{"formula": "oxygen vacancy with an added fluorine atom near the interface of monoclinic HfO2(001) deposited on amorphous SiO2", "case": "at a depth of 0.6 Å in amorphous SiO2 from interface 1", "xc": "DFT (r2SCAN)", "remark": "one site in one model; includes a wider rearrangement of the stack; its depth differs with its charge; the same calculation in HSE06 missed its lab check", "ε(+1/-1) − E_VBM (monoclinic HfO2) [eV]": 4.25}